Simulation summary

At the rev-vdW-DF2 level, HI on Cu(111) shows a shortest bond from adsorbate I to surface Cu of 2.79 Å and a I-H bond length within the adsorbate of 1.65 Å. At the r2SCAN+rVV10 level, EtI adsorbed on bare Cu2O(111) (coverage 0.81 per nm², intact) shows a shortest bond from adsorbate I to surface Cu of 2.45 Å, a largest change in I-C bond length on adsorption of 0.032 Å, a largest change in C-H bond length on adsorption of 0.006 Å and a largest change in C-C bond length on adsorption of -0.005 Å.